## amorphous InGaZnO4 generated with a cooling rate of 270 K/ps, O atom (bonded to 3 In and 1 Zn; 2.63 Å from the defect) at interstitial H (charge -1; as H on metal; nearest metals In at 1.9 Å, In at 1.9 Å, Zn at 2.9 Å, Ga at 3.1 Å and Zn at 3.7 Å)
LAK on r²SCAN geometries results
remark: such values missed their lab check; a learned potential made the glass; usually not the lowest form at this charge
¹⁷O quadrupolar coupling constant C_Q: -1.81 MHz